DFT results

Formula	System	Theory	Remark	Adsorption energy of the reactant before it reacts (negative values mean binding) [eV]	E_rxn (separated products vs. separated reactants) [eV]	Reaction energy from separated reactants to adsorbed products, before desorption [eV]	Desorption energy of the volatile product [eV]
hydroxylated (101) surface of α-cristobalite SiO2, 4.9 OH nm⁻², all single silanols	reaction O-H* + Sb(NMe2)3 → O-Sb(NMe2)2* + HNMe2 (first ligand exchange), 1.63 nm² simulation cell	ωB97M-V//r2SCAN+rVV10	not checked against measurements	-1.03	-1.15	-1.16	0.01